First-principles data

Q: What does r2SCAN+rVV10 give for monoclinic Mg2HgI6 in C2/m?
A: The ρ_calc is 5.307 g/cm^3, the mean distance to the closest neighbouring atom is 2.938 Å, the unit-cell edge length a is 18.40 Å, the b is 4.191 Å, the lattice parameter c is 8.433 Å and the angle between the a and c axes of the conventional cell is 103.5 deg.

Task: estimate the PBEsol result for tetragonal InP (indium phosphide) in I4/m.
Answer: ρ_calc 5.708 g/cm^3, mean distance to the closest neighbouring atom 2.568 Å, unit-cell edge length a 10.21 Å, lattice parameter c 3.255 Å and average P-site bond length (8 nearest neighbors) 2.858 Å
As measured, InP (cubic -43m, F-43m) has a density of 4787 kg/m³.

Q: What does r²SCAN give for cubic MgScIrRh in F-43m?
A: The ρ_calc is 9.672 g/cm^3, the mean distance to the closest neighbouring atom is 2.729 Å, the unit-cell edge length a is 6.302 Å and the average Sc-site bond length (8 nearest neighbors) is 2.729 Å.

Task: estimate the r2SCAN+D3(BJ) result for monoclinic AlCl2I in C2/m.
Answer: ρ_calc 2.736 g/cm^3, mean distance to the closest neighbouring atom 2.226 Å, unit-cell edge length a 11.92 Å, b 7.479 Å, lattice parameter c 7.440 Å and angle between the a and c axes of the conventional cell 124.6 deg

Task: estimate the r²SCAN result for BiSb3In4O12 in Pm.
Answer: ρ_calc 7.515 g/cm^3, mean distance to the closest neighbouring atom 2.077 Å, unit-cell edge length a 5.494 Å, b 8.035 Å, lattice parameter c 6.135 Å and angle between the a and c axes of the conventional cell 90.88 deg

Task: estimate the r2SCAN+D3(BJ) result for triclinic ordered WSe0.5STe0.5 in P1.
Answer: ρ_calc 8.575 g/cm^3, mean distance to the closest neighbouring atom 2.475 Å, unit-cell edge length a 6.563 Å, b 6.566 Å, lattice parameter c 6.893 Å and avg. distance from S to its 3 NNs 2.413 Å

Task: estimate the r²SCAN result for tetragonal LuTaO4 (lutetium tantalate) in I41/a.
Answer: ρ_calc 9.804 g/cm^3, mean distance to the closest neighbouring atom 1.948 Å, unit-cell edge length a 5.134 Å, lattice parameter c 10.79 Å and average Ta-site bond length (4 nearest neighbors) 1.880 Å
Experiment gives LuTaO4 (phase not stated) a density of 9.75 g/cm³.

Q: What does r²SCAN give for tetragonal Mg2BeN2 in I4/mmm?
A: The ρ_calc is 2.690 g/cm^3, the mean distance to the closest neighbouring atom is 1.772 Å, the unit-cell edge length a is 3.107 Å, the lattice parameter c is 10.95 Å and the average Mg-site bond length (5 nearest neighbors) is 2.202 Å.

Task: estimate the r²SCAN result for HfWTi2Si4 in Pmm2.
Answer: ρ_calc 7.603 g/cm^3, mean distance to the closest neighbouring atom 2.627 Å, unit-cell edge length a 3.087 Å, b 8.148 Å, lattice parameter c 4.953 Å and average Hf-site bond length (12 nearest neighbors) 2.849 Å

Q: What does PBEsol give for hexagonal ordered Zr0.5Ti0.5 in P-6m2 (3 + 3 superlattice)?
A: The ρ_calc is 5.902 g/cm^3, the mean distance to the closest neighbouring atom is 2.916 Å, the unit-cell edge length a is 3.038 Å, the lattice parameter c is 14.69 Å, the avg. distance from Ti to its 12 NNs is 2.959 Å and the avg. distance from Zr to its 12 NNs is 3.093 Å.

Task: estimate the r²SCAN result for PbTiSe3 in P-1.
Answer: ρ_calc 6.302 g/cm^3, mean distance to the closest neighbouring atom 2.627 Å, unit-cell edge length a 6.106 Å, b 6.947 Å, lattice parameter c 6.981 Å and avg. distance from Ti to its 6 NNs 2.569 Å

Q: What does r²SCAN give for orthorhombic ZrPdAl2 in Cmcm?
A: The ρ_calc is 6.129 g/cm^3, the mean distance to the closest neighbouring atom is 2.577 Å, the unit-cell edge length a is 4.228 Å, the b is 9.906 Å, the lattice parameter c is 6.511 Å and the average Pd-site bond length (9 nearest neighbors) is 2.696 Å.